Calculated properties

non-spin-polarized r2SCAN+rVV10//rev-vdW-DF2 in VASP predicts that the reaction COH* → CO* + H* on Pt(111) (remark: the same calculation in rev-vdW-DF2 missed its lab check; these minima needn't be the lowest) has a ΔE‡_fwd relative to the local minimum adjoining the TS on the reactant side of 0.986 eV and a reverse activation barrier from the local minimum immediately after the transition state of 1.270 eV.
DFT (r2SCAN) gives an O atom (bonded to 1 In and 2 Ga; 3.86 Å from the defect) at interstitial H (charge -1; as H on metal; nearest metals Ga at 1.8 Å, In at 1.9 Å, Ga at 2.8 Å, Ga at 3.0 Å and Zn at 3.2 Å) in amorphous In-Ga-Zn oxide (In:Ga:Zn = 1:4:1) (remark: not checked against measurements; a learned potential made the glass; usually not the lowest form at this charge; without the cell's charged background, about 0.2 eV higher per unit of positive charge; with the core hole its sign may differ) an O 1s BE shift (initial state only) vs. mean O BE of the defect-free film of -0.29 eV and a ΔEB(O 1s, initial state) with respect to the same site in the defect-free cell of -0.09 eV.
rev-vdW-DF2//r2SCAN+rVV10 predicts that the etch step (*O)SiF3 + HF(g) + NH3(g) → *OH + NH3(g) + SiF4(g) (HF breaking the last Si-O back bond, with NH3 as the proton's relay; once the site has reacted with 2 HF) on α-cristobalite SiO2(101) with 4.9 single silanols per nm² (1.63 nm² cell) (remark: not checked against measurements; a proton is already shared or passed in the adsorbed state) has an E_ads of both molecules together before reaction (negative if bound) of -1.81 eV.
hybrid DFT (HSE06) predicts that N on O's site near the interface of SiO2 on the polar faces of Al0.25Ga0.75N (2.2 Å into the amorphous SiO2 from interface 1, the metal face, (0001), of Al0.25Ga0.75N against SiO2, at a site bonded to 2 Si, Fermi level at the VBM of Al0.25Ga0.75N, against N2 molecules and O2 molecules) (remark: one site in one model; includes a wider rearrangement of the stack; not checked against measurements) has a ΔHf (q = +2) of 3.11 eV, a ΔHf (q = -1) of 6.49 eV and a ΔHf (q = -2) of 11.53 eV.
hybrid DFT (HSE06) gives ZrO2:Zn,Mo (6.25 and 6.25 cat%, respectively) in the monoclinic P21/c phase (no applied stress, one SQS realization with cell contents Zr28Zn2Mo2O64) (remark: not checked against measurements) a computed band gap Eg (counting any defect levels) of 3.38 eV.
HSE06//r2SCAN+rVV10 predicts that a single F adatom on monolayer 1T-HfS2 (remark: the same calculation in r2SCAN+rVV10 missed its lab check on barriers; the program warned about an electronic state; may depend on the cell and k-mesh) has a ΔE_hop, easy direction of 0.858 eV.
r2SCAN ΔSCF on r2SCAN+rVV10 geometries gives a surface Zr atom (bonded to 6 O, and to Br of the adsorbate; 0.8 Å below the adsorbate-free surface's top heavy atom) beside reacted Br2 (split into Br (on Zr) and Br (on O and Zr)) on bare monoclinic-phase ZrO2 (-111) substrate (adsorbate coverage of 0.75 per nm²) (remark: its lab check passed, but had no case like this; its calibration, in a metal, may not carry over; other products may be lower; less sure for a transition metal in a compound) a Zr 3d5/2 binding energy (referenced to the vacuum level of the adsorbate-free surface, calibrated to one measured line) of 186.63 eV.
DFT-PBEsol gives an α-In2Se3-type Ga2SeTe2 monolayer ordered Se-Ga-Te-Ga-Te upward (relative to the polar form with its fourfold metal at the bottom, polarity-reversed form, own relaxed lattice) (remark: not checked against measurements; rough, as the gap is nearly or fully closed; the gap closes away from the polar form, so it's sensitive to the k-mesh) an energy relative to the polar form of 47.86 meV per 5-atom cell.
binary-encounter-Bethe (BEB) theory on Hartree-Fock orbitals with an ωB97M-V threshold gives gaseous Sn(Me-amd)2 (name: bis(N,N'-dimethylacetamidinato)tin) (remark: not checked against measurements) a total electron-impact ionization cross section at 50 eV of 31.0 Å², a total electron-impact ionization cross section at 70 eV of 32.8 Å², a total electron-impact ionization cross section at 100 eV of 31.8 Å², a total electron-impact ionization cross section at 200 eV of 25.2 Å², a total electron-impact ionization cross section at 500 eV of 14.7 Å² and a total electron-impact ionization cross section at 1000 eV of 8.91 Å².
binary-encounter-Bethe (BEB) theory on G0W0 levels//ωB97X-D3(BJ) gives gaseous Al(CH2Ph)Cl2 (name: (benzyl)dichloroaluminium) (remark: this method missed its lab check) a maximum total electron-impact ionization cross section of 26.1 Å².
binary-encounter-Bethe (BEB) theory on G0W0 levels//ωB97X-D3(BJ) predicts that gaseous Mg(vinyl)Cl (name: chloro(vinyl)magnesium) (remark: not checked against measurements) has a Maxwellian-averaged ionization rate coefficient at an electron temperature of 2 eV of 3.7e-16 m³/s, a Maxwellian-averaged ionization rate coefficient at an electron temperature of 3 eV of 3e-15 m³/s, a Maxwellian-averaged ionization rate coefficient at an electron temperature of 5 eV of 1.9e-14 m³/s and a Maxwellian-averaged ionization rate coefficient at an electron temperature of 10 eV of 9.2e-14 m³/s.
r2SCAN+rVV10 on rev-vdW-DF2 geometries predicts that an ordered monolayer of the alcohol C4H10O (R-OH → RO* + H*, R = butyl, H* on a surface anion) on pristine (110) surface of rutile SnO2 (coverage 3.11 molecules nm⁻², 2 per surface cell) (remark: this kind of calculation missed its lab check; sensitive to the slab's thickness; such changes were mostly too negative) has a ΔWF upon coating (vacuum-level offset, band bending not included) of -1.31 eV.
DFT (r2SCAN) gives vacancy-mediated migration of tantalum in cubic ScAl (space group Pm-3m, #221) (replacing scandium, with a scandium-site vacancy as its partner) (remark: this method missed its lab check) an activation energy of diffusion at a fixed vacancy concentration of 1.68 eV.
hybrid DFT (HSE06) predicts that interstitial H in a-InGaZnO4 cooled at a rate of 270 K ps⁻¹ (remark: a learned potential made the glass; the activation energy is too high, to judge by measurements) has a standard deviation over samples of the barrier to long-range migration out of the deepest site, charge state +1 of 0.23 eV.
RPBE on PBEsol geometries predicts that Sn on Mo's site at the ⟨100⟩ edge dislocation in Mo (space group Im-3m) (Burgers vector ⟨100⟩, line along ⟨011⟩, glide plane (011), one defect per 8.9 Å of line) (remark: the same calculation in r2SCAN missed its lab check in other metals) has a defect–dislocation binding energy, positive for attraction of 1.41 eV.
r2SCAN (VASP) gives interstitial He atom at an intrinsic stacking fault (ISF) on (111) in cubic Au (space group Fm-3m, #225) (remark: not checked against measurements) a segregation energy for the most stable site in the planar fault, with negative values meaning binding of -0.142 eV.
B3LYP-D4/C-PCM gives the aqueous-phase attack of H2O on the oxide of SiGe (modeled by the Ge(OH)3-OSiH3 cluster) with rupture of the Ge–O bond (1 further explicit water, in pure water, associative path) (remark: this method missed its lab check) a ΔG(lower → upper point) at T = 25 °C using the barrier-determining pair from ωB97M-V of 78.2 kJ/mol.
rev-vdW-DF2//r2SCAN+rVV10 predicts that the reaction SiHCl3(g) → SiCl3* + H* (dissociative adsorption) at facing atoms of two dimer rows (bare Si and bare Si) on bare (001) face of silicon in its (2×1) phase (in-plane supercell area of 2.36 nm²) (remark: r2SCAN+rVV10 missed its lab check on barriers; a bare dimer is flat rather than buckled in some state; a spin crossing wasn't calculated) has an activation energy from the adsorbed state of 0.87 eV, a relative energy of the TS (separated reactants = 0) of 0.41 eV, a backward energy barrier of 2.28 eV and an overall barrier height, max(Ej − Ei) over all states i and later states j of 0.87 eV.
RPBE ΔSCF on r2SCAN+rVV10 geometries gives a surface Ta atom (bonded to 5 N, and to N of the adsorbate; 0.5 Å below the adsorbate-free surface's top heavy atom; one of 2 alike) beside intact adsorbed Sn(NMe2)4 on distorted cubic TaN(100) without adsorbates (adsorbate coverage of 0.65 per nm²) (remark: its lab check passed, but had no case like this; the thin slab distorts; the surface is metastable, as it has a lower form; the slab is probably too thin, so it may be 0.4 eV off; at best metastable, as a reacted form is lower) a Ta 4f7/2 chemical shift referenced to the substrate's own Ta 4f7/2 line of -0.16 eV.
r2SCAN molecular dynamics gives one impact of a neutral 50 eV Ar atom on bare W(110) (incident at 30° from the normal, on a line that passes 1.73 Å from W at the top and 0.96 Å from W at the top, slab at 0 K, depths below the host's highest atom, negative above it) (remark: one trajectory, not a mean) a slab kinetic energy at 135.5 fs of 8.59 eV and a slab kinetic energy at 555.5 fs of 6.68 eV.
r2SCAN+rVV10 predicts that La/Li-substituted SrHfO3 in the perovskite structure (1 Sr-site La and 1 Sr-site Li per 8 f.u.) (cell relaxed to zero stress, most favorable configuration found, in space group Pm, pseudocubic coordinate system with a ≤ b ≤ c) (remark: this method missed its lab check) has a soft-mode frequency ωs in the a direction of 92 cm^-1, a frequency of the soft mode polarized along b of 238 cm^-1, a soft-mode wavenumber along c of 190 cm^-1, a soft-mode share of the a-axis lattice permittivity of 0.15, a fraction of the b-axis ionic permittivity due to the soft mode of 0.12 and a c-axis soft-mode contribution normalized to the c-axis ionic dielectric constant of 0.12.
DD-PBE0 on HSE06 geometries gives the titanium-lithium pair (Ti_Ga–Li_Ga) in beta-Ga2O3 (space group C2/m, #12) (charge 0, spin 1/2, on the Ga site with 4 O at a mean 1.84 Å and the Ga site with 6 O at a mean 2.00 Å, about C1 symmetry, nucleus: Ti with 6 O at 1.75 to 2.21 Å, part of the defect, 4.52 Å from the atom with the most spin) a Voronoi atomic spin population ρ of 0.000 electrons.
PBE0-D3(BJ)/SMD//B3LYP-D4 gives the reaction of H3PO4 with SiF3–N(CH3)SiH3 (model compound for SiCN) that cleaves the Si–N linkage in aqueous solution (explicit solvation by 3 further H2O, 1 mol dm⁻³ etchant, by an associative mechanism) (remark: this method missed its lab check; the change with temperature is unreliable; rough, as its top isn't a saddle; ωB97M-V's Si-N barriers are far below those from measured etch rates) a base-10 logarithm of the per-bond Eyring rate in s⁻¹ at 80 °C and an etchant concentration of 1 mol L⁻¹ of 5.4 and a base-10 logarithm of the per-bond Eyring rate in s⁻¹ at 160 °C and an etchant concentration of 1 mol L⁻¹ of 4.9.
PBEsol on r2SCAN geometries gives the recoil ejection of SiCl from the surface of Si0.5Ge0.5(100)-(2×1), with one Cl on each dimer atom (kick along the outward normal to the group SiCl as a whole, which has 2 Si-Si and 1 Si-Ge bonds to the surface and whose Si lies 2.10 Å below the highest atom, 1.22 nm² cell at 0 K) (remark: not checked against measurements) an energy cost of removing a neutral SiCl group with both fragment and surface held rigid of 5.91 eV.